Simulation summary

monoclinic PdPuI₆ [C2/m, No. 12] by r2SCAN+rVV10 -> effective hole mass for density of states calculations 6.8 mₑ, 300 K effective density of valence-band states N_V 4.4e+20 cm⁻³, valence-band separation E_v1 − E_v2 within the VBM spin channel 0.04 eV